DFT results

Within PBEsol on HSE06 geometries, Li on Ga's site next to Zn on Ga's site in beta-Ga2O3 in C2/m (charge 0, spin 1/2, on the Ga site with 4 O at a mean 1.84 Å and the Ga site with 4 O at a mean 1.84 Å, about C1 symmetry, nucleus: Ga with 6 O at 1.96 to 2.09 Å, 3.28 Å from the atom with the most spin) (remark: the sign means little, as η is near 1) is found to have a ⁶⁹Ga quadrupole coupling constant of -12.8 MHz. Within DD-PBE0 on HSE06 geometries, B on Ga's site next to Mn on Ga's site in wurtzite GaN in P63mc (charge -1, spin 5/2, about C1 symmetry, nucleus: Ga with 4 N at 1.91 to 1.96 Å, 3.17 Å from the atom with the most spin, mean of 2 alike) is found to have a ⁶⁹Ga quadrupole coupling constant of -11.0 MHz and a Voronoi spin population of the atom of 0.008 electrons.